HfMnIrRh (space group F-43m, no. 216), (110) slab, d_slab = 4.4 Å / PBEsol+DMFT / calculated band-gap energy: 0.00 eV
RaWF6 (space group R-3m), (11-20) surface, 7.6 Å film / DFT (r2SCAN) / CBM depth below vacuum: 3.70 eV